First-principles data

Formula & Symmetry & Case & Functional & Remark & Quadrupolar coupling constant of ⁹¹Zr [MHz] & Asymmetry parameter of the electric-field-gradient (EFG) tensor \\
\hline
monoclinic zirconia & P2$_1$/c & defect pair of scandium at the zirconium position and carbon at the oxygen position (Sc$_{Zr}$–C$_{O}$), charge +1, spin 1, on the O site with 3 Zr at a mean 2.09 Å, about C1 symmetry, nucleus: Zr with 6 O at 2.04 to 2.33 Å and 1 C at 2.46 Å, 2.46 Å from the atom with the most spin & HSE06 hybrid DFT & the sign means little, as η is near 1 & -38.3 & 0.94 \\
ordered Hf$_{0.5}$Zr$_{0.5}$O$_2$ & Pc & defect pair of carbon at the oxygen position and carbon at the oxygen position (C$_{O}$–C$_{O}$), polar orthorhombic phase, Hf and Zr in alternate (001) planes, charge +1, spin 1/2, on the O site with 2 Hf and 2 Zr at a mean 2.19 Å and the O site with 2 Hf and 2 Zr at a mean 2.19 Å, about C1 symmetry, nucleus: Zr with 5 O at 2.04 to 2.25 Å and 2 C at 2.24 to 2.27 Å, 2.24 Å from the atom with the most spin & HSE06 hybrid DFT & not checked against measurements; this charge is never the stable one; the sign means little, as η is near 1 & 32.4 & 0.92 \\